ThIr2P2 (space group P4/nmm) was studied in r²SCAN, where its density equals 13.37 g/cm³, its energy above competing phases equals -20 meV/atom, its cohesive energy equals 6.54 eV/atom and its states at Fermi level equals 0.24 per eV per atom.

MnTa2O6 (space group C2/m) was studied in GGA-PBE, where its density equals 7.28 g/cm³, its energy above competing phases equals 44 meV/atom and its cohesive energy equals 6.82 eV/atom. Experiment gives MnTa2O6 (columbite, Pbcn) a density of 8.02 g/cm³ (X-ray density).

orthorhombic ThSCl₂ (space group Pnma, No. 62) was studied in r2SCAN+D4, where its density equals 5.76 g/cm³.

Within r2SCAN+rVV10, trigonal FeCoTe₂ (space group P3̄m1, No. 164) is found to have a density of 7.76 g/cm³, an energy above competing phases of 156 meV/atom, a cohesive energy of 3.74 eV/atom and a states at Fermi level of 0.45 per eV per atom.

Within GGA-PBE, tetragonal ordered Rb₀.₈K₀.₂Au (space group I4/m, No. 87) is found to have a density of 5.13 g/cm³ and a cohesive energy of 2.17 eV/atom.

rhombohedral Ni₇Ca₂ (space group R3̄m, No. 166) was studied in r²SCAN, where its density equals 6.51 g/cm³, its energy above competing phases equals -2 meV/atom, its cohesive energy equals 4.19 eV/atom and its states at Fermi level equals 0.71 per eV per atom.

Within r²SCAN, tetragonal Mg₄Cs₂GeSb₂ (space group I4/mmm, No. 139) is found to have a density of 4.02 g/cm³, an energy above competing phases of 25 meV/atom and a cohesive energy of 2.50 eV/atom.

Mg5Ni3Sb (space group P2) (no spin) was studied in r²SCAN, where its density equals 4.61 g/cm³, its cohesive energy equals 2.98 eV/atom and its states at Fermi level equals 0.381 per eV per atom.

rhombohedral BiCsCl₆ (space group R3̄, No. 148) was studied in r2SCAN+rVV10, where its density equals 3.88 g/cm³, its energy above competing phases equals 82 meV/atom and its cohesive energy equals 2.62 eV/atom.

orthorhombic TaCu₂KSe₄ (space group Ama2, No. 40) was studied in r2SCAN+rVV10, where its density equals 5.44 g/cm³, its energy above competing phases equals -2 meV/atom and its cohesive energy equals 4.37 eV/atom.

cubic Rh₂CoO₄ (space group Fd3̄m, No. 227) was studied in r2SCAN+U, where its density equals 7.04 g/cm³ and its energy above competing phases equals -44 meV/atom.

Within r2SCAN+U+rVV10, cubic MnRb₂F₆ is found to have a density of 3.87 g/cm³ and an energy above competing phases of 7 meV/atom. In the lab, it shows a density of 3.7 g/cm³ (cubic, K2PtCl6 type, flotation).

rhombohedral ReMnF₆ (space group R3̄, No. 148) was studied in r2SCAN+U, where its density equals 5.31 g/cm³ and its energy above competing phases equals -51 meV/atom.

orthorhombic CuScC (space group Pnma, No. 62) was studied in r²SCAN, where its density equals 5.87 g/cm³, its energy above competing phases equals 218 meV/atom, its cohesive energy equals 5.37 eV/atom and its states at Fermi level equals 0.04 per eV per atom.

Within r²SCAN, LiEuAs (space group Pnma) is found to have a density of 5.91 g/cm³, a cohesive energy of 3.42 eV/atom and a states at Fermi level of 0.13 per eV per atom.

tetragonal CuCsBr₃ (space group I4/mcm, No. 140) was studied in r2SCAN+rVV10, where its density equals 4.91 g/cm³, its cohesive energy equals 2.99 eV/atom and its states at Fermi level equals 0.156 per eV per atom.

3R-NbSe2 (space group R3m) was studied in GGA-PBE, where its density equals 5.72 g/cm³, its energy above competing phases equals -47 meV/atom, its cohesive energy equals 4.94 eV/atom and its states at Fermi level equals 0.96 per eV per atom. When NbSe2 (P63/mmc) is measured, the density is 6.25 g/cm³.

Within r2SCAN+D4, Bi4Ge5Te11 (space group R-3m) is found to have a density of 7.02 g/cm³ and an energy above competing phases of 24 meV/atom.

monoclinic Al(OH)₃·H₂O (space group Pc, No. 7) was studied in r2SCAN+D4, where its density equals 2.46 g/cm³ and its energy above competing phases equals 32 meV/atom.

Within r²SCAN, Cu2HgSiS4 (space group Pmn21) is found to have a density of 5.23 g/cm³, an energy above competing phases of -4 meV/atom and a cohesive energy of 3.59 eV/atom. As measured, it has a density of 5.218 g/cm³ (wurtz-stannite, 300 K, X-ray).

CaCu2TeBr2 (space group P-3m1) was studied in HSEsol, where its density equals 4.60 g/cm³ and its energy above competing phases equals 90 meV/atom.

tetragonal Pt₂RhMn₂ (space group I4/mmm, No. 139) was studied in r²SCAN, where its density equals 13.91 g/cm³, its energy above competing phases equals 108 meV/atom, its cohesive energy equals 5.15 eV/atom and its states at Fermi level equals 0.71 per eV per atom.

tetragonal Co₃Mn₅N (space group P4/mmm, No. 123) was studied in r²SCAN, where its density equals 7.50 g/cm³, its cohesive energy equals 4.16 eV/atom and its states at Fermi level equals 0.54 per eV per atom.

Within r2SCAN+rVV10, defect chalcopyrite Ga₂CdS₄ is found to have a density of 4.03 g/cm³ and an energy above competing phases of -29 meV/atom. Measurements on it find a density of 4.032 g/cm³ (tetragonal chalcopyrite type, calculated from lattice parameters).

LiCoO2 (space group P-1) was studied in r²SCAN, where its density equals 5.14 g/cm³, its energy above competing phases equals 86 meV/atom and its cohesive energy equals 4.66 eV/atom. Measurements on LiCoO2 (layered, R-3m) find a density of 5.1 g/cm³ (theoretical density).

tetragonal PbPaSb (space group P4/nmm, No. 129) was studied in r2SCAN+rVV10, where its density equals 11.16 g/cm³, its energy above competing phases equals 10 meV/atom, its cohesive energy equals 4.66 eV/atom and its states at Fermi level equals 0.72 per eV per atom.

triclinic S₂O₃F₂ (space group P1, No. 1) was studied in r2SCAN+D4, where its density equals 2.04 g/cm³.

orthorhombic FeLiN (space group Pnma, No. 62) was studied in r2SCAN+rVV10, where its density equals 3.84 g/cm³ and its cohesive energy equals 4.20 eV/atom.

Heusler AlVCo₂ was studied in GGA-PBE, where its density equals 6.83 g/cm³, its energy above competing phases equals -34 meV/atom, its cohesive energy equals 5.14 eV/atom and its states at Fermi level equals 0.45 per eV per atom.

tetragonal USbN (space group P4/nmm, No. 129) was studied in r²SCAN, where its density equals 9.65 g/cm³, its energy above competing phases equals 53 meV/atom, its cohesive energy equals 5.45 eV/atom and its states at Fermi level equals 0.19 per eV per atom.

trigonal In₂S₃ was studied in r²SCAN, where its density equals 4.58 g/cm³, its energy above competing phases equals 42 meV/atom and its cohesive energy equals 3.46 eV/atom. Measurements on it find a density of 4.75 g/cm³ (γ, layered, stabilised with As). Measurements on In2S3 (I41/amd) find a cohesive energy of 3.45 eV per atom (heats of formation).

tetragonal Li₂N₃Cl (space group P4₂/mmc, No. 131) was studied in GGA-PBE, where its density equals 1.35 g/cm³, its energy above competing phases equals 17 meV/atom and its cohesive energy equals 4.11 eV/atom.